a-InGaZnO₄ cooled at a rate of 270 × 10¹² K/s, In atom (with a share of the trapped electrons; neighbours O at 2.11, 2.14, 2.16 and 2.19 Å; nearest metal In at 2.85 Å; 4.11 Å from the defect) at interstitial H (charge -1; as a hydroxyl; nearest metals Ga at 2.2 Å, In at 2.6 Å, In at 2.6 Å, Zn at 2.9 Å and In at 3.4 Å)
functional: DFT (r2SCAN)
remark: a learned potential made the glass; it may ionize in a larger cell; metals trap two of the electrons, and in HSE06 such forms are almost never as stable as charge +1
gain ΔNs in sphere-integrated s-state occupation, referenced to the same atom in the defect-free system: 0.08